First-principles data

r2SCAN+U gives BaMnNpO5 (C2/c) an other spins edge below the valence band top of 1.19 eV and an other spins edge above the conduction band bottom of 0.57 eV.
r2SCAN+rVV10 gives KLi2CuI4 (I-42m) a distance to the next valence band of 0.00 eV.
hybrid DFT (HSE06) predicts that LiPaNpO6 (P-31c) has a calculated band gap of 3.51 eV.
DFT (r2SCAN) gives DyFe4Al8 (I4/mmm) a mean Bader basin volume (Dy) of 16.1 Å³, a mean Bader basin volume (Fe) of 20.1 Å³ and a mean Bader basin volume (Al) of 11.6 Å³.
r2SCAN+rVV10 gives La6SiAs2S3 (C2/m) an interband ε2 (0.5 eV) of 2.8, an interband ε2 (0.75 eV) of 2.0, an interband ε2 (1 eV) of 2.4, an interband ε2 (1.25 eV) of 4.6, an interband ε2 (1.5 eV) of 5.1 and an interband ε2 (2 eV) of 4.3.
r2SCAN+rVV10 predicts that La6PdTe2 (P-62m) has an electrons per atom (filled shells, La 5d) of 2.3, a band centre from the Fermi level (filled shells, La 5d) of -1.62 eV, an electrons per atom (filled shells, La 4f) of 0.1, a band centre from the Fermi level (filled shells, La 4f) of -1.47 eV, an electrons per atom (filled shells, Pd 4d) of 9.1 and a band centre from the Fermi level (filled shells, Pd 4d) of -3.54 eV.
r2SCAN+rVV10 predicts that C10H12ClN3O3S (Cc) has a calculated band gap of 3.96 eV.
DFT (r2SCAN) gives CaPt3Al5 (Cmcm) a volume of 18.3 Å³/atom.
r2SCAN+rVV10 gives C18H24N6O6S2 (P-1) an elastic constant (C44) of 1.5 GPa, an elastic constant (C55) of 4.2 GPa, an elastic constant (C66) of 6.6 GPa, an elastic constant (C14) of -1.1 GPa, an elastic constant (C15) of -0.2 GPa and an elastic constant (C16) of 2.3 GPa.
DFT (r2SCAN) gives CoRh2 (Cm) an elastic constant (C11) of 404 GPa, an elastic constant (C12) of 155 GPa, an elastic constant (C13) of 177 GPa, an elastic constant (C22) of 418 GPa, an elastic constant (C23) of 157 GPa and an elastic constant (C33) of 379 GPa.
r2SCAN+rVV10 gives CeScBr5 (P2_1/m) a net magnetic moment of 0.29 μB/atom.
DFT (r2SCAN) gives ordered Ba0.2Sr0.8O (C2/m) a bulk over shear modulus of 1.66, a longitudinal sound speed of 5.51 km/s, a transverse sound speed of 3.18 km/s, a mean sound speed of 3.53 km/s, a Debye temperature of 402 K and a minimum lattice thermal conductivity of 0.96 W/(m K).
r2SCAN+rVV10 gives Tc(CO)3(OH)·H2O (I-4) a mean Bader charge (Tc) of 1.42 e, a mean Bader charge (H) of 0.63 e, a mean Bader charge (C) of 0.93 e and a mean Bader charge (O) of -1.22 e.
r2SCAN+rVV10 predicts that C16H16CuN2O10 (P-1) has an energy above hull of 378 meV/atom, a cohesive energy of 4.82 eV/atom and a density of 1.81 g/cm³.
r2SCAN + SOC gives Ca11Si4O18S (I4/mmm) a valence spin splitting of 0.00 meV, a valence spin splitting coefficient α of 0.00 eV Å, a conduction spin splitting of 0.00 meV and a conduction spin splitting coefficient α of 0.00 eV Å.
r2SCAN shifted to the HSE06 gap predicts that Ag2GeSeS2 (Cmc21) has a calculated onset above band gap of 0.05 eV, an onset of direct absorption at 10 per μm of 2.23 eV, a direct absorption at 589 nm of 7.6 per μm and an efficiency of an ideal solar cell 0.5 μm thick by direct absorption of 30.5 %.
DFT (r2SCAN) predicts that V2FeRh (Pmma) has a formation energy of -0.18 eV/atom.
r2SCAN+rVV10 predicts that Tl2PaPu2S6 (C2/m) has a formation energy of -1.59 eV/atom.
hybrid DFT (HSE06) predicts that Y3Si6N11 (P4bm) has a calculated least direct gap of 4.33 eV and a calculated band gap with spin-orbit coupling of 4.31 eV.
r2SCAN+rVV10 gives C6H5AlO6P2 (P2_1/c) an electrons per atom (filled shells, Al 3p) of 0.7, a band centre from the valence band top (filled shells, Al 3p) of -5.29 eV, an electrons per atom (filled shells, H 1s) of 0.6, a band centre from the valence band top (filled shells, H 1s) of -5.25 eV, an electrons per atom (filled shells, C 2p) of 2.9 and a band centre from the valence band top (filled shells, C 2p) of -3.80 eV.
r2SCAN shifted to the HSE06 gap gives SrYNpO6 (P-31c) an onset of direct absorption at 1 per μm of 3.32 eV, a calculated onset above band gap of 0.10 eV, an onset of direct absorption at 10 per μm of 4.25 eV, a direct absorption at 589 nm of 0.00 per μm and an efficiency of an ideal solar cell 0.5 μm thick by direct absorption of 1.9 %.
DFT (r2SCAN) gives YSc2Pd4Ga (R-3m) a colour CIELAB (L*) of 74, a colour CIELAB (a*) of 4, a colour CIELAB (b*) of 8 and a colour CIELAB (C*) of 9.
DFT (r2SCAN) gives SrAg2GaS4 (I-42m) an interband ε2 (0.5 eV) of 8.8, an interband ε2 (0.75 eV) of 11, an interband ε2 (1 eV) of 3.0, an interband ε2 (1.25 eV) of 1.2, an interband ε2 (1.5 eV) of 1.5 and an interband ε2 (2 eV) of 2.2.
DFT (r2SCAN) gives Ti2TaB4 (Immm) a permittivity at 633 nm (ε1) of 3.3 and a permittivity at 633 nm (ε2) of 22.